crystal & space group & case & theory & remark & result \\
\hline
Al3GaP3As & R3m & in the unit cell of GaAl3P3Sb & DFT-r2SCAN & - & C13 24.31 GPa; C33 145.4 GPa; C44 43.82 GPa; ν_VRH 0.198; longitudinal wave velocity of the polycrystalline aggregate 6.632 km s⁻¹; transverse elastic wave velocity in the polycrystal 4.072 km s⁻¹ \\
cadmium magnesium zinc sulfide (CdMg2ZnS4) & P3m1 & - & optPBE-vdW & - & C13 38.28 GPa; C33 102.1 GPa; C44 17.13 GPa; ν_VRH 0.342; longitudinal wave velocity of the polycrystalline aggregate 5.155 km s⁻¹; transverse elastic wave velocity in the polycrystal 2.527 km s⁻¹ \\
1T-TaTe2 & P-3m1 & - & DFT (LDA) & - & C13 29.69 GPa; C33 67.80 GPa; C44 28.74 GPa; ν_VRH 0.239 \\
La2FeIr4Ga3 & P-4m2 & - & DFT-r2SCAN & not the ground state & C13 123.1 GPa; C33 199.9 GPa; C44 38.58 GPa; max. atomic spin moment ms 3.266 μ_B; ν_VRH 0.375; longitudinal wave velocity of the polycrystalline aggregate 4.103 km s⁻¹ \\
Mn-Cd compound MnCd2 & P4/mmm & in the unit cell of MnAl2 & DFT-PBEsol & - & C13 184.1 GPa; C33 365.0 GPa; C44 103.1 GPa; max. atomic spin moment ms 2.275 μ_B; ν_VRH 0.348; longitudinal wave velocity of the polycrystalline aggregate 5.795 km s⁻¹ \\
BaSrSbBr & R3m & - & DFT-r2SCAN & - & C13 15.55 GPa; C33 27.94 GPa; C44 13.80 GPa; ν_VRH 0.268; longitudinal wave velocity of the polycrystalline aggregate 3.009 km s⁻¹; transverse elastic wave velocity in the polycrystal 1.695 km s⁻¹ \\
Hf2FeN & P63/mmc & - & DFT-PBEsol & - & C13 104.7 GPa; C33 358.1 GPa; C44 81.43 GPa; max. atomic spin moment ms 1.050 μ_B; ν_VRH 0.274; longitudinal wave velocity of the polycrystalline aggregate 5.019 km s⁻¹ \\
Ac2SeTeCl2 & P-3m1 & - & DFT-PBEsol & - & C13 33.45 GPa; C33 62.16 GPa; C44 21.40 GPa; ν_VRH 0.374 \\
magnesium lutetium oxide (Mg2Lu2O5) & P6_3/mmc & - & DFT-PBEsol & - & C13 65.57 GPa; C33 215.2 GPa; C44 50.81 GPa; 50th-percentile optical transition energy 8.669 eV; ν_VRH 0.323; longitudinal wave velocity of the polycrystalline aggregate 5.584 km s⁻¹ \\
GaCu2Ag & P4/mmm & on the lattice of AuCu2Ag & HSE12s & - & C13 76.91 GPa; C33 79.86 GPa; C44 57.37 GPa; ν_VRH 0.378; longitudinal wave velocity of the polycrystalline aggregate 3.539 km s⁻¹; transverse elastic wave velocity in the polycrystal 1.567 km s⁻¹ \\
Mg4CsSbAs2 & P4/mmm & - & DFT-PBEsol & - & C13 10.69 GPa; C33 36.64 GPa; C44 9.23 GPa; ν_VRH 0.241; longitudinal wave velocity of the polycrystalline aggregate 3.587 km s⁻¹; transverse elastic wave velocity in the polycrystal 2.094 km s⁻¹ \\
CoNi5 & P-62m & - & DFT-PBEsol & - & C13 140.8 GPa; C33 419.1 GPa; C44 71.36 GPa; max. atomic spin moment ms 1.817 μ_B; ν_VRH 0.319; longitudinal wave velocity of the polycrystalline aggregate 6.196 km s⁻¹ \\
rubidium indium bismuth hydride (RbInBiH) & P3m1 & in the unit cell of RbGaBiH & DFT-PBEsol & - & C13 21.81 GPa; C33 29.33 GPa; C44 17.75 GPa; ν_VRH 0.305; longitudinal wave velocity of the polycrystalline aggregate 2.865 km s⁻¹; transverse elastic wave velocity in the polycrystal 1.517 km s⁻¹ \\
TaAu & P4/mmm & - & DFT-HSE06 & - & C13 156.6 GPa; C33 317.9 GPa; C44 124.6 GPa; ν_VRH 0.322; longitudinal wave velocity of the polycrystalline aggregate 4.222 km s⁻¹; transverse elastic wave velocity in the polycrystal 2.164 km s⁻¹ \\
BaCoNi3O8 & R-3m & on the lattice of CaCoNi3O8 & DFT-PBEsol & - & C13 114.3 GPa; C33 193.8 GPa; C44 39.16 GPa; max. atomic spin moment ms 0.239 μ_B; ν_VRH 0.377; longitudinal wave velocity of the polycrystalline aggregate 6.304 km s⁻¹ \\
Ta-Hg compound TaHg3 & P-6m2 & in the unit cell of TaAu3 & DFT-HSE06 & - & C13 164.7 GPa; C33 322.6 GPa; C44 68.98 GPa; ν_VRH 0.364; longitudinal wave velocity of the polycrystalline aggregate 4.086 km s⁻¹; transverse elastic wave velocity in the polycrystal 1.890 km s⁻¹ \\